Task: estimate the MACE-MPA-0 (machine-learned potential) result for BaIrRhO6 (barium iridium rhodium oxide) in P312, no. 149.
Answer: frequency of the lowest Γ-point optical mode (negative values denote imaginary frequencies) 78.64 cm⁻¹